{"formula": "ScZrCu4Ga2", "sg": "P-6m2", "xc": "DFT (r2SCAN)", "average interband dielectric loss factor ε″ over the 800–2500 nm band": 23}
{"formula": "La3YIr8", "sg": "R3m", "xc": "DFT (r2SCAN)", "average interband dielectric loss factor ε″ over the 800–2500 nm band": 63}